{"formula": "antiparallel bilayer of GaS on H-MoTe2 in AbA AccA stacking", "case": "site letters run upward, cations lowercase and anions uppercase, layers constrained to equal in-plane lattice constants", "xc": "r²SCAN+rVV10", "remark": "not checked against measurements", "energy relative to AbA BaaB stacking [meV per unit cell]": 70.05, "interlayer separation measured between the facing planes of atoms [angstrom]": 4.028, "Δφ (electrostatic potential in vacuum, above minus below) [mV]": 22.8}
{"formula": "wurtzite-structure AlN with 8.33% of its cation sites occupied by La", "case": "(0001) film, +1% biaxial strain, one Al44La4N48 SQS", "xc": "DFT (r2SCAN)", "remark": "not checked against measurements", "ε11^S (static, ⊥ c)": 9.65, "κ33 (static, fixed strain)": 11.56}
{"formula": "CCHCHO_ads on iridium (111)", "xc": "rev-vdW-DF2", "remark": "this method missed its lab check", "formation energy w.r.t. CH4(g) + H2O(g) + H2(g) [eV]": 3.08}
{"formula": "cubic elemental tantalum", "sg": "Im-3m", "case": "substitutional Mg on the Ta site at the 1/2⟨111⟩ edge dislocation, 1/2⟨111⟩(110) slip system, dislocation line along ⟨112⟩, one defect every 8.0 Å along the dislocation", "xc": "DFT-PBEsol", "shortest bond length of Mg at the dislocation core [angstrom]": 2.88, "Löwdin Q(Mg), core site [e]": 1.17, "separation between the most favourable binding site and the centre of the dislocation core [angstrom]": 1.9, "ΔV/V (Voronoi) of its most favorable site in the clean core [%]": 11.4}
{"formula": "cubic Li2PtIn", "sg": "F-43m", "xc": "r²SCAN + spin-orbit coupling + Boltzmann transport", "remark": "the same calculation in r2SCAN missed its lab check", "ρph(295 K) [uOhm cm]": 9.42, "ρph(373 K) [uOhm cm]": 12.1, "ρph(673 K) [uOhm cm]": 22.4}
{"formula": "quartz (silicon(IV) oxide)", "sg": "P3_221", "case": "Cu_{Si}, charge +1, spin 2, about C2 symmetry, nucleus: Cu with 4 O at 1.74 to 1.99 Å, part of the defect and with the most spin", "xc": "r²SCAN on HSE06 geometries", "remark": "transition-metal guests' couplings missed their lab check; a lower, rearranged state exists; the orbital term is left out, and may be large", "axial hyperfine parameter b of copper-63 (A∥ = a_iso + 2b) [MHz]": 55.3}
{"formula": "H loss from SiH2N(C(CH3)(NCH(CH3)2))(CH(CH3)2)* on Cu(111) to give SiHN(C(CH3)(NCH(CH3)2))(CH(CH3)2)* and H*", "xc": "r²SCAN+rVV10//rev-vdW-DF2", "remark": "the same calculation in rev-vdW-DF2 missed its lab check", "ETS − EIS, with the adsorbed reactant as initial state [eV]": 0.40}
{"formula": "reaction Ti(C6H6)2* → Ti(C6H6)* + C6H6* on Si-terminated C54-TiSi2(111) precovered with 17.6 Si per nm²", "case": "simulation cell of 1.82 nm² in the surface plane", "xc": "harmonic transition-state theory on RPBE//rev-vdW-DF2", "remark": "the layer is metastable; DFT didn't follow the whole path", "reactive sticking coefficient at 300 °C (log10)": -11.3}
{"formula": "rutile germanium(IV) oxide", "sg": "P4_2/mnm", "case": "N_{O}-V_{O} complex, charge +2, spin 1/2, about C2v symmetry, nucleus: O with 3 Ge at 1.76 to 1.90 Å, 2.99 Å from the atom with the most spin, mean of 2 alike", "xc": "DD-PBE0 on HSE06 geometries", "Fermi contact hyperfine coupling a_iso of ¹⁷O [MHz]": 0.96, "uniaxial hyperfine constant b of the oxygen-17 nucleus (A∥ = a + 2b) [MHz]": -0.14, "oxygen-17 quadrupole coupling constant (QCC) [MHz]": 7.76, "site spin magnetisation (Voronoi-cell integration) [electrons]": -0.002}
{"formula": "PO* on Al/Sc-terminated Al3Sc(111)", "xc": "optB88-vdW//rev-vdW-DF2", "remark": "the same calculation in rev-vdW-DF2 missed its lab check", "formation energy w.r.t. H2O(g) + PH3(g) + H2(g) [eV]": -1.57}
{"formula": "wurtzite-structure GaN with 8.33% of its cation sites occupied by B", "case": "ε = 0% (biaxial), (0001) film, Ga44B4N48 SQS supercell, collective wurtzite-to-wurtzite inversion via the layered-hexagonal geometry", "xc": "DFT-PBEsol", "Ps along c (ΔP/2) [μC/cm2]": 137.9}
{"formula": "O2 adsorbed on Si-terminated HfSi(210) (axes b < c < a)", "xc": "RPBE//rev-vdW-DF2", "remark": "the same calculation in rev-vdW-DF2 missed its lab check on binding energies; some starts fell apart, so it may be short-lived", "adsorption Gibbs free energy ΔG_ads(T, p) at T = 200 °C and p = 10 Pa, harmonic approximation [eV]": -0.88, "adsorption Gibbs free energy ΔG_ads(T, p) at T = 300 °C and p = 10 Pa, harmonic approximation [eV]": -0.64, "adsorption Gibbs free energy ΔG_ads(T, p) at T = 400 °C and p = 10 Pa, harmonic approximation [eV]": -0.41}